{"compound": "NiRuSi2", "space_group": "P2_1", "system": "+1.6% biaxial strain in the (100) plane", "method": "LDA", "a-axis length [Å]": 4.472, "b-axis lattice constant [Å]": 4.653, "cell length c [Å]": 4.611, "ρ [g/cc]": 7.476, "mean nearest-neighbour (NN) spacing [Å]": 2.356, "shortest Si–neighbor distance in the first coordination shell [Å]": 2.342}
{"compound": "Ti2LuCsO6", "space_group": "Amm2", "system": "at 6 GPa", "method": "r²SCAN", "a-axis length [Å]": 7.639, "b-axis lattice constant [Å]": 5.586, "cell length c [Å]": 5.667, "ρ [g/cc]": 6.861, "mean nearest-neighbour (NN) spacing [Å]": 2.007, "shortest Cs–neighbor distance in the first coordination shell [Å]": 2.793}